compound, symmetry, case, method, surface formation energy [J/m²]
Y4Se7, P-42m, (103) surface, r²SCAN+rVV10, 0.81